According to DFT (PBE), the (1 1 0) surface plane of MnCoAl2 in P4/mmm, tetragonal (slab thickness = 7.9 Å) has a work function of 4.51 eV.
According to MACE-MPA-0 (machine-learned potential), ordered Zn0.5Cd0.5Si0.5Ge0.5O3 in R3, rhombohedral has an elastic Debye temperature of 616.2 K.
At the RPBE level, Cd-site Mn in sphalerite-type CdTe (1/16 substitution) shows a net spin moment of the cell of 5 μB and a largest spin moment on one atom of 4.548 μB.
At the EAM (force field) level, TaMo3 in Fm-3m, cubic shows a shear modulus (Hill average) of 108.5 GPa, a Young's modulus (Hill average) of 285.3 GPa, an energy of mixing from Mo and Ta in the Im-3m structure of -88.02 meV/atom, a Poisson's ratio (Hill average) of 0.315, a longitudinal speed of sound in a polycrystal of 5.763 km/s and a transverse speed of sound in a polycrystal of 2.995 km/s.
According to PET-OMAD-S (machine-learned potential), LiScTe4 in P2_1/c, monoclinic has a formation energy of -0.72 eV per atom.
According to SevenNet-l3i5 (machine-learned potential), InGaAl2O6 in Cm has a formation energy of -2.31 eV per atom.
At the PBE+D3 level, a free-standing 2D crystal of ordered In0.5Ga0.5S0.5Se0.5 in R3m, rhombohedral (4L) (remark: doubtful) shows an electron affinity of 4.05 eV.
According to PET-OMat-S (machine-learned potential), a neutral Ge interstitial in SnSi3Ge4 in I-42m (32-atom cell, from the pure elements) has a formation energy of 3.08 eV.
According to PBEsol+D3(BJ), Na2HF in P4/mmm has a theoretical band gap of 3.44 eV.
According to DFT (PBEsol), the (11-20) surface plane of Si2CGe in P3m1, trigonal (slab thickness = 3.4 Å) has a mean distance to the nearest neighbour of 1.920 Å, a distance between the film's outermost nuclei of 2.865 Å and a shortest distance between two atoms of 1.766 Å.
According to DFT (PBEsol), CsRbO2 in Imm2 has a volume of 23.5 Å³ per atom.
At the DFT (r2SCAN) level, the neutral H interstitial in CoTe2 in Pnnm, orthorhombic (24-atom host supercell, Te-rich regime) shows a formation energy of 1.11 eV.